r2SCAN predicts that Ni₂Sn [P6₃/mmc] has a K0 of 166 GPa. r2SCAN predicts that Pr₅As₂O₁₀Cl [C2/m] has a K0 of 97 GPa. r2SCAN+U gives Ni2TiSi2O8 [Pc] (element: Li) an average binding energy per Li atom in the voids of 2.72 eV, an average Li intercalation voltage of 2.72 V, a volumetric swelling on lithium uptake of 2.3 % and an energy of the Li-filled structure relative to competing phases of 47 meV per atom. r2SCAN predicts that the (103) surface of La3Cu2Sb4 [I-42d] has an E_surf of 0.83 J/m². r2SCAN gives HfMn2 [P63/mmc] a largest local moment of 3.19 μB, a saturation magnetization of 0.00 T, a magnitude of the spin polarisation P at the Fermi energy of 0.00 % and a min(E_non-FM) − EFM of -199 meV per magnetic atom. HSE06 gives Ca2P2Se6 [P21/c] a net magnetic moment μ of 0.00 μB/atom. the Wannier-Mott model (on r2SCAN's masses and permittivity) gives CdInBr₃ [Pnma] (remark: by the Wannier-Mott model) a calculated exciton binding energy included in the optical gap of 0.22 eV. r2SCAN predicts that Ca₃CrN₃ [P6₃/m] has a D_calc of 3.13 g/cc, a formation energy with respect to competing phases of 34 meV per atom, an atomization energy per atom of 4.50 eV/atom and a total density of states (TDOS) at EF of 0.29 per eV per atom.